Computed values

DFT (PBEsol) predicts that neutral Ta on the Nb site (TaNb) in NbTa$_{2}$Ti$_{5}$ [Fmm2, no. 42] (vs. pure elements, 32 atoms/cell) has a formation energy of 0.0 eV.

HSE06+D3(BJ) predicts that an atomically thin sheet of Sn$_{2}$Ti$_{2}$ZrS$_{10}$ [C2/m, no. 12] (1-layer slab) has an electron affinity of 5.6 eV.